DFT results

melt-quenched amorphous InGaZnO$_{4}$ (quench rate 270 K/ps), O atom (of a hydroxyl; neighbours Ga at 1.89 Å (which has 4 O), Zn at 2.00 Å (4 O), In at 2.48 Å (6 O); H at 1.017 Å; 1.02 Å from the defect) at interstitial H (charge +1; as a hydroxyl; nearest metals Zn at 2.4 Å, In at 2.6 Å, Ga at 2.6 Å, In at 2.8 Å and In at 2.9 Å), 1 eV smearing, energy calibration from the experimental ZnO peak position by LAK with a full core hole on r²SCAN geometries (remark: such values missed their lab check; a learned potential made the glass) → onset energy of the oxygen K-edge NEXAFS spectrum at the 0.25 Mb level 533.92 eV, O K-edge XAS centroid (528–548 eV) 539.83 eV, O K-edge NEXAFS peak position (1st of 2) 537.3 eV, O K-edge photoabsorption peak location (no. 2 of 2) 539.9 eV
H$_{2}$O adsorbed on α-cristobalite SiO$_{2}$(101) with 4.9 OCH$_{3}$ per nm², molecularly adsorbed at 0.61 per nm² by r²SCAN+rVV10 (remark: at best metastable, as a reacted form is lower in r2SCAN+rVV10) → sum of the net atomic Bader charges over the adsorbate -0.02 e, shift in the local vacuum level above the surface upon adsorption 0.30 eV